According to transition-state theory on HSE06-D3(BJ)//r²SCAN+rVV10, MoO2Cl2 adsorbed on a full inhibitor layer of trimethoxy(phenyl)silane (bound by SiPh(OMe)3 + H* → SiC8H11O2* + CH4O; 2.1 per nm²) on amorphous SiO2 with 4.1 OH per nm² (1.45 nm² cell, gas at 10 Pa) (remark: not checked against measurements; one patch of a glass that a learned potential made; the slab has a lower form; with estimated vibrations) has a log10 of the equilibrium fractional coverage by the intact molecule, ignoring reactions (400 °C) of -8.8.